DFT results

1. La2LuNbO7 in Ama2: SevenNet-0 (machine-learned potential) atomic volume 14 Å^3/atom
2. Ir3Rh3TiAl in Fmmm: PBEsol atomic volume 14 Å^3/atom
3. InAl2B2As5 in R3m: r2SCAN atomic volume 20 Å^3/atom
4. Ga4H4KRb3 in Pm: SevenNet-l3i5+D3(BJ) (machine-learned potential) atomic volume 23 Å^3/atom